According to r²SCAN+U, tetragonal zircon BiVO4 (I41/amd) has a crystal density of 6.26 g cm⁻³ and an energy above the lowest-energy combination of other phases of -56 meV per atom. Experiment gives BiVO4 (I41/amd) a density of 6.25 g/cm³ (dreyerite, X-ray).
At the r²SCAN+rVV10 level, AlSb3O6 (P21) shows an elastic shear modulus of 23 GPa and a Young's modulus of 57 GPa.
At the r²SCAN level, ScIrS₃ (R3̄, rhombohedral) shows a bulk elastic modulus of 117 GPa.
According to HSE06, Zn2(SeO3)F2 (Pnma) has a computed E_g^dir of 6.12 eV, a crystal density of 5.00 g cm⁻³ and an energy above the lowest-energy combination of other phases of -14 meV per atom.